Computed values

compound	symmetry	system	functional	substitution energy [eV]
Cu3SbS4	Pmn21	Na substituting for Sb, 1 in 4	DFT (PBEsol)	-0.28
Sr2Au3Sn4Ge	C222	Ag substituting for Au (5-fold site), 1 in 9	DFT (r2SCAN)	0.65